Calculated properties

crystal	system	theory	remark	result
CH3NH2 adsorbed on Al-terminated D023-ZrAl3(110)	-	RPBE//rev-vdW-DF2	the same calculation in rev-vdW-DF2 missed its lab check	adsorption energy (negative if bound) -0.68 eV; formation energy (against CH4(g), NH3(g) and H2(g)) 0.48 eV
CH3 adsorbed on Al-terminated RuAl(100) precovered with 1.9 dmbd per nm²	1.61 nm² cell, dmbd: 2,3-dimethylbutadiene	rev-vdW-DF2	this method missed its lab check on clean surfaces	adsorption energy (negative if bound) -2.34 eV
SiH2Cl2 adsorption on GaN(0001) with Cl coverage of three quarters relative to the top Ga atoms	associative (non-dissociative) adsorption at 0.95 nm⁻²	RPBE-D3//r²SCAN+rVV10	not checked against measurements; the slab has an unscreened polarization field	adsorption energy (negative if bound) -0.27 eV
H2O adsorbed on Ru(10-15) precovered with 1.8 (Cp) per nm²	1.69 nm² cell	optB88-vdW//rev-vdW-DF2	the same calculation in rev-vdW-DF2 missed its lab check on clean surfaces	adsorption energy (negative if bound) -0.69 eV